Computed values

1. gaseous [FeCl3]2: PBE0-D3(BJ) (remark: a ground state's spin is unsure) energy of the undecet relative to the singlet 5.8 kJ/mol
2. bare Ru(0001), reaction HfI4 → HfI4* (between the inhibitors) at a full inhibitor layer of butanal (bound by butanal → C4H7O* + ½ H2; 3.8 per nm²), 1.57 nm² cell, gas at 10 Pa: transition-state theory on rev-vdW-DF2//r²SCAN+rVV10 (remark: not checked against measurements; from a constrained structure, not a true saddle; the inhibitors move aside, over an unknown barrier; the top may be a constrained point on the way into the layer; with estimated vibrations) log10 of the net rate per site in s⁻¹, ignoring competing reactions (150 °C) -0.5, log10 of the net rate per site in s⁻¹, ignoring competing reactions (250 °C) -0.8, log10 of the net rate per site in s⁻¹, ignoring competing reactions (350 °C) -1.0
3. (2×1) Si(100) with H on every dimer atom, one each, after 0.8 nm⁻² of the H is displaced by Br, removal of one surface atom as SiBr(g), 1.18 nm^2 surface supercell: r²SCAN+rVV10 (remark: not checked against measurements; an upper bound) removal energy (at the easiest site found, with any ligands taken from the surface) 6.33 eV
4. InGaZnO4 (amorphous, quench rate = 3 K/ps), Zn atom (bonded to 4 O and 1 H; to 4 O without the defect; 1.84 Å from the defect) at an O vacancy holding one H (charge -1; as H on metal; the missing O was bonded to 2 Ga and 2 Zn; nearest metals Zn at 1.3 Å, Zn at 1.6 Å, Ga at 2.3 Å, In at 2.8 Å and Ga at 3.2 Å): HSE06 on r²SCAN geometries (remark: such values missed their lab check; a learned potential made the glass; it may ionize in a larger cell; metals trap two of the electrons, and in HSE06 such forms are almost never as stable as charge +1) quadrupole coupling C_Q of ⁶⁷Zn -10.5 MHz
5. bare Rh(111) slab, C atom (bonded to 3 H and N; one of 8 alike) of intact adsorbed Sn(NMe2)4, adsorbate coverage of 1.01 per nm²: r²SCAN+rVV10 (remark: partly dissociated, with a bond stretched by over 18%; at best metastable, as a reacted form is lower) shortest bond length C-H 1.09 Å, longest bond length C-H 1.10 Å, bond length C-N 1.45 Å, height above the adsorbate-free surface's top heavy atom 5.0 Å
6. hydrogenated amorphous silicon carbonitride (a-SiCN:H, 39 at.% H, Si36N22C28H54 cell), one Kr atom, saddle point at one cell's bottleneck, ring of 13 Si + 10 C + 3 N, center 1.66 Å from the closest atom of the pristine glass, closest contact d(Kr–H) = 2.51 Å: r²SCAN+rVV10 (remark: the glass is a bond-switching model) Bader charge of Kr 0.00 e, largest displacement of an atom of the glass 2.79 Å, strain energy of the glass 0.53 eV
7. loss of O⁻ from VO(OH)2 on gas-phase electron attachment to leave neutral V(OH)2: PBE0-D3(BJ)//ωB97X-D3(BJ) (remark: not checked against measurements) thermochemical threshold energy at 0 K 4.36 eV
8. RhAl in Pm-3m, free-standing 0.74 nm thick (100) film, 5 atomic layers, both faces Al-terminated: PBEsol on rescaled r²SCAN geometries (remark: functionals differ widely on its moments) density of states at the Fermi level 0.804 states/(eV atom)
9. pair of neutral F and Ni atoms in vacuum, lowest-energy state found, ratio of the interatomic potential to the unscreened nuclear repulsion: scalar-relativistic r²SCAN (remark: not checked against measurements) screening function (0.125 Å apart) 0.414, screening function (0.15 Å apart) 0.358, screening function (0.2 Å apart) 0.270, screening function (0.25 Å apart) 0.211, screening function (0.3 Å apart) 0.170, screening function (0.35 Å apart) 0.137
10. Ge-H bond breaking in Ge(OH)3-H (etch species: OH⁻, solvent: water), with 3 extra explicit water molecules and 1 M etchant, via an associative route other than the lowest route identified: r²SCAN-D4/SMD//B3LYP-D4 (remark: this method missed its lab check; ωB97M-V's barriers for Ge and SiGe are far above those from measured etch rates) Gibbs energy barrier at 25 °C (largest rise from the reactants or any minimum reached first) 88.7 kJ/mol
11. polar orthorhombic (Pca21) ZrO2 with Ta on 6.25% of the cation sites and N on 3.12% of the anion sites, stress-free, one quasi-random Zr30Ta2O62N2 cell: LDA (remark: not checked against measurements) mean optical permittivity 5.69
12. an adatom of Ti on free-standing monolayer MoS2 (2H) under 4% biaxial tension: HSE06 (remark: not checked against measurements) binding energy of the free neutral atom to the sheet (positive if bound) 2.74 eV
13. 4H-SiC, carbon-site vacancy adjacent to a phosphorus-for-carbon substitution (V_C–P_C), ground-state structure at each charge state q: HSE06 (remark: not checked against measurements) relaxation volume (charge -1, Fermi level at the valence band top) 10.2 Å³, relaxation volume (charge -1, Fermi level at the conduction band bottom) 9.8 Å³, slope of the formation energy with tensile biaxial strain in the (001) plane (charge -1, Fermi level at the valence band top) -124 meV/%, slope of the formation energy with tensile strain under uniaxial stress along [100] (charge -1, Fermi level at the valence band top, minimum over orientations) -178 meV/%, slope of the formation energy with tensile strain under uniaxial stress along [100] (charge -1, Fermi level at the valence band top, maximum over orientations) 18 meV/%
14. dissociative electron attachment to gas-phase Mn(O2CH)2 forming O2CH⁻ and Mn(O2CH): PBE0-D3(BJ)//ωB97X-D3(BJ) (remark: not checked against measurements) thermochemical threshold energy at 0 K 1.36 eV
15. Si dangling bond (backed by two N and one O) with added O near the interface of SiO2 on Si3N4, within non-crystalline Si3N4, 0.7 Å from interface no. 2: TASK (remark: one site in one model; shallow levels aren't counted; a lower structure may be missing; the passivant also bonds to other atoms; probably a metastable form) stable charge across the gap of amorphous Si3N4 -1 e
16. polar orthorhombic (Pca21) HfO2 with Ca on 3.12% of the cation sites and compensating vacancies on 1.56% of the O sites, (111) film at +2% biaxial strain, one quasi-random Hf31CaO63 cell, single domain, axis 1 the long one and 3 along the polarization as counted from fluorite: PBEsol (remark: not checked against measurements) elastic constant C44 78 GPa, elastic constant C55 65 GPa, elastic constant C66 102 GPa